Relaxed structures from a DFT study of atomic Cl adsorbed on Ru/Si-terminated CsCl-type RuSi(110) precovered with 2.1 tmm per nm²

They can include metastable forms and reference structures, such as a clean host or a free molecule. Learned potentials proposed many of the starting structures, and made any amorphous part.

A slab (C8ClH12Ru32Si32), relaxed in rev-vdW-DF2 with the first 32 atoms held:
85
Lattice="10.1525 0 0 -3.3842 9.5719 0 0 0 22.5" pbc="T T F"
Ru 0.846 1.196 6
Si 3.384 1.196 6
Ru 5.922 1.196 6
Si 8.46 1.196 6
Si 0 3.59 6
Ru 2.538 3.59 6
Si 5.076 3.59 6
Ru 7.614 3.59 6
Ru -0.846 5.982 6
Si 1.692 5.982 6
Ru 4.23 5.982 6
Si 6.768 5.982 6
Si -1.692 8.375 6
Ru 0.846 8.375 6
Si 3.384 8.375 6
Ru 5.922 8.375 6
Si 0 0 8.072
Ru 2.538 0 8.072
Si 5.076 0 8.072
Ru 7.614 0 8.072
Ru -0.846 2.393 8.072
Si 1.692 2.393 8.072
Ru 4.23 2.393 8.072
Si 6.768 2.393 8.072
Si -1.692 4.786 8.072
Ru 0.846 4.786 8.072
Si 3.384 4.786 8.072
Ru 5.922 4.786 8.072
Ru -2.538 7.179 8.072
Si 0 7.179 8.072
Ru 2.538 7.179 8.072
Si 5.076 7.179 8.072
Ru 0.88 1.189 10.086
Ru 5.88 1.213 10.075
Ru 2.525 3.605 10.12
Ru 7.596 3.619 10.086
Ru -0.827 5.975 10.12
Ru 4.253 5.956 10.091
Ru 5.952 8.341 10.075
Ru 0.813 8.388 10.091
Si 3.38 8.37 10.141
Si 3.39 1.196 10.213
Si 8.456 1.19 10.169
Si -0.011 3.574 10.186
Si 5.092 3.583 10.23
Si 1.696 5.988 10.208
Si 6.767 5.988 10.212
Si -1.703 8.388 10.23
Ru 9.291 2.371 12.106
Ru 2.562 7.212 12.107
Ru 4.202 9.533 12.067
Si 1.694 2.34 12.178
Ru 4.222 2.437 12.217
Ru 0.815 4.742 12.232
Si 3.358 4.842 12.156
Ru 5.902 4.806 12.217
Si 8.409 4.77 12.178
Ru -2.495 7.186 12.217
Si 0.061 7.173 12.156
Ru -0.82 9.559 12.217
Si 5.085 0.03 12.269
Si 5.102 7.197 12.268
Si 10.028 0.012 12.59
Si 6.822 2.28 12.591
C 0.021 0.067 14.542
C 6.823 2.435 14.543
C 4.333 2.658 14.45
C 5.617 3.297 14.542
C 5.777 4.707 14.483
C -2.324 7.365 14.45
C -2.149 8.788 14.542
C -0.872 9.409 14.483
Cl 0.685 4.557 14.634
H 3.475 3.268 14.759
H 4.907 5.305 14.773
H -1.463 6.759 14.76
H -0.019 8.788 14.774
H 2.541 0.859 14.862
H 0.185 1.084 14.919
H 4.321 1.647 14.86
H 7.728 2.929 14.921
H 6.73 5.076 14.862
H 6.879 7.017 14.859
H 6.67 1.455 15.009
H 5.915 9.168 15.008

A slab (C8ClH12Ru32Si32), relaxed in rev-vdW-DF2 with the first 32 atoms held:
85
Lattice="10.1525 0 0 -3.3842 9.5719 0 0 0 22.5" pbc="T T F"
Ru 0.846 1.196 6
Si 3.384 1.196 6
Ru 5.922 1.196 6
Si 8.46 1.196 6
Si 0 3.59 6
Ru 2.538 3.59 6
Si 5.076 3.59 6
Ru 7.614 3.59 6
Ru -0.846 5.982 6
Si 1.692 5.982 6
Ru 4.23 5.982 6
Si 6.768 5.982 6
Si -1.692 8.375 6
Ru 0.846 8.375 6
Si 3.384 8.375 6
Ru 5.922 8.375 6
Si 0 0 8.072
Ru 2.538 0 8.072
Si 5.076 0 8.072
Ru 7.614 0 8.072
Ru -0.846 2.393 8.072
Si 1.692 2.393 8.072
Ru 4.23 2.393 8.072
Si 6.768 2.393 8.072
Si -1.692 4.786 8.072
Ru 0.846 4.786 8.072
Si 3.384 4.786 8.072
Ru 5.922 4.786 8.072
Ru -2.538 7.179 8.072
Si 0 7.179 8.072
Ru 2.538 7.179 8.072
Si 5.076 7.179 8.072
Ru 0.879 1.184 10.091
Ru 5.893 1.231 10.075
Si 8.464 1.201 10.14
Ru 2.519 3.598 10.12
Ru 7.591 3.616 10.091
Ru -0.832 5.967 10.12
Ru 4.249 5.953 10.086
Ru 0.812 8.383 10.086
Ru 5.965 8.359 10.075
Si 3.395 1.183 10.23
Si -0.004 3.583 10.208
Si 5.078 3.584 10.212
Si 1.703 5.998 10.187
Si 6.752 5.988 10.23
Si -1.698 8.375 10.212
Si 3.388 8.381 10.169
Ru 7.641 0.038 12.066
Ru 9.282 2.359 12.107
Ru 2.553 7.199 12.106
Ru 2.511 0.011 12.217
Si 1.63 2.398 12.156
Ru 4.186 2.384 12.216
Si -1.667 4.729 12.157
Ru 0.876 4.827 12.233
Si 3.435 4.8 12.177
Ru 5.94 4.765 12.217
Ru 7.622 7.134 12.216
Si -0.004 7.231 12.177
Si 6.742 2.375 12.268
Si 6.759 9.541 12.268
Si 5.022 7.291 12.588
Si 1.815 9.558 12.588
C 4.018 2.203 14.448
C 7.508 6.911 14.448
C 2.565 0.16 14.485
C 3.843 0.78 14.542
C 6.057 4.865 14.485
C 6.222 6.276 14.542
C 5.018 7.141 14.541
C 1.672 9.501 14.54
Cl 1.013 5.021 14.633
H 1.712 0.781 14.776
H 3.158 2.811 14.758
H 6.925 4.264 14.777
H -1.788 6.3 14.758
H 4.968 2.553 14.855
H 5.101 4.502 14.863
H 4.112 6.651 14.919
H -2.628 7.923 14.857
H 1.507 8.482 14.916
H -0.848 8.71 14.864
H 5.931 0.397 15.007
H 5.173 8.123 15.005

A slab (C8ClH12Ru32Si32), relaxed in rev-vdW-DF2 with the first 32 atoms held:
85
Lattice="10.1525 0 0 -3.3842 9.5719 0 0 0 22.5" pbc="T T F"
Ru 0.846 1.196 6
Si 3.384 1.196 6
Ru 5.922 1.196 6
Si 8.46 1.196 6
Si 0 3.59 6
Ru 2.538 3.59 6
Si 5.076 3.59 6
Ru 7.614 3.59 6
Ru -0.846 5.982 6
Si 1.692 5.982 6
Ru 4.23 5.982 6
Si 6.768 5.982 6
Si -1.692 8.375 6
Ru 0.846 8.375 6
Si 3.384 8.375 6
Ru 5.922 8.375 6
Si 0 0 8.072
Ru 2.538 0 8.072
Si 5.076 0 8.072
Ru 7.614 0 8.072
Ru -0.846 2.393 8.072
Si 1.692 2.393 8.072
Ru 4.23 2.393 8.072
Si 6.768 2.393 8.072
Si -1.692 4.786 8.072
Ru 0.846 4.786 8.072
Si 3.384 4.786 8.072
Ru 5.922 4.786 8.072
Ru -2.538 7.179 8.072
Si 0 7.179 8.072
Ru 2.538 7.179 8.072
Si 5.076 7.179 8.072
Ru 0.889 1.181 10.075
Ru 5.889 1.204 10.084
Si 0.005 3.596 10.141
Ru 2.572 3.577 10.092
Ru 7.585 3.625 10.076
Ru -0.869 6.01 10.092
Ru 4.211 5.991 10.12
Ru 5.94 8.347 10.084
Ru 0.861 8.36 10.12
Si 3.381 1.198 10.213
Si 8.466 1.205 10.17
Si 5.089 3.578 10.231
Si 1.689 5.979 10.208
Si 6.771 5.979 10.213
Si -1.707 8.384 10.231
Si 3.397 8.393 10.187
Ru 7.632 0.025 12.108
Ru -0.817 2.434 12.068
Ru 0.824 4.755 12.107
Si 5.079 0.057 12.179
Ru 4.21 2.407 12.217
Si 3.324 4.793 12.155
Ru 5.879 4.785 12.216
Si 0.027 7.124 12.155
Ru -2.518 7.164 12.217
Ru 2.571 7.225 12.232
Si 5.129 7.2 12.179
Ru -0.832 9.531 12.216
Si 1.687 2.365 12.268
Si 8.436 4.771 12.268
Si 10.103 0.118 12.597
Si 6.896 2.386 12.597
C -0.929 9.31 14.45
C 6.756 2.354 14.549
C 4.265 2.566 14.482
C 5.538 3.198 14.543
C 5.702 4.621 14.451
C -2.385 7.269 14.483
C -2.215 8.68 14.543
C 6.735 9.546 14.549
Cl 2.697 7.407 14.634
H 3.407 3.18 14.775
H 4.835 5.223 14.754
H -1.519 6.666 14.774
H -0.072 8.696 14.754
H 2.477 0.75 14.857
H 6.598 1.339 14.938
H 4.246 1.546 14.866
H 6.648 4.979 14.857
H 6.813 6.91 14.867
H 5.832 9.057 14.937
H 0.126 0.957 15.008
H 7.629 2.833 15.008
